r2SCAN run on chlorine substituted for aluminum at the coincidence-site-lattice (CSL) interface of Al3Sc(111) and Ti(0001), Al site, d = 3.6 Å from interface, 0.87 nm²/solute atom, surface cells 1:4, twist θ = 0°, ε(Ti) = -1.6% and -1.6% (remark: not checked against measurements; an idealized interface, with no sites tried inside the Ti) finished: bulk-to-segregation-site energy difference for the solute, substitutional in bulk Al3Sc as reference (negative = exothermic segregation) = -0.15 eV
PBEsol on r²SCAN geometries run on Ir (space group Fm-3m), Fe on Ir's site at the coherent twin boundary on (111) (remark: not checked against measurements) finished: segregation energy at the site closest to the fault plane (negative = bound) = -0.135 eV
r2SCAN run on alpha-quartz silica (space group P3_221), point defect Al(Si), spin state with total moment 2 μB for defect charge +1 and 1 μB for defect charge 0 (remark: one charge would lose its carrier to a band; depends on the cell's size; from an extrapolated curve; such values missed their lab check) finished: Franck–Condon energy E_FC in final charge state +1, from the ground-state geometry of initial charge state 0 = 0.38 eV, S (q = +1, from the q = 0 geometry) = 4.8
LAK with a full core hole on r²SCAN geometries run on amorphous In-Ga-Zn oxide (In:Ga:Zn = 1:2:1), mean spectrum of 8 random O atoms, defect-free, quenched sample 1, 1 eV broadening, energy scale calibrated to ZnO's measured peak (remark: not checked against measurements; a learned potential made the glass) finished: σ_peak of the O K-edge absorption (single peak) = 0.96 Mb
r²SCAN+rVV10 run on Hf0.5Zr0.5O2 (Pca2₁) doped with Ce at 6.25% of the cation sublattice, Hf15Zr15Ce2O64 SQS (one configuration), (001) film, in-plane strain -1% biaxial, single domain, long axis labelled 1, polarization axis labelled 3 with its sense taken from the fluorite parent (remark: not checked against measurements) finished: d33,f (clamped film, out-of-plane) = -3.31 pm/V
r²SCAN+rVV10 run on HF adsorbed on the clean Si-Co-Si-terminated CoSi2(111) surface, undissociated, 0.91 molecules/nm² finished: adsorption-induced deformation energy of the surface = 0.00 eV, adsorbate contribution to the deformation energy = 0.02 eV, interaction energy of the deformed adsorbate and surface = -0.25 eV, nonlocal dispersion contribution to the adsorption energy = -0.06 eV, ZPE change on adsorption = 0.03 eV, highest harmonic vibrational frequency of the adsorbate = 3720 1/cm
r²SCAN+rVV10 run on gaseous dibromosilane (SiH2Br2), Br atom (bonded to Si; one of 2 alike), free molecule finished: r(Br-Si) = 2.20 angstrom
ωB97M-V//r²SCAN+rVV10 run on amorphous HfO2 with an unpassivated surface, reaction Hf* + 4 HCOOH(g) → Hf vacancy holding 4 H + Hf(HCOO)4(g) at a top Hf atom (originally bonded to 5 O), cell area 1.19 nm² (remark: r2SCAN+rVV10 missed its lab check on which materials etch; one patch of a glass that a learned potential made) finished: overall energy of reaction per atom etched = -3.23 eV